WPtAg (P4/nmm) (biaxial ε∥ = -1.2%, (001) plane) was studied in EAM (force field), where its E_strained − E_unstrained equals 1.337 meV atom⁻¹ and its mean biaxial stress (tension positive) equals -1.174 GPa.
ordered Mg₀.₂₅Zn₀.₇₅O (Cmmm) (ε = -2.4% along [100], all other strain components zero) was studied in DFT-r2SCAN, where its E_strained − E_unstrained equals 5.277 meV atom⁻¹ and its longitudinal stress in uniaxial tension (+) or compression (−) equals -7.857 GPa.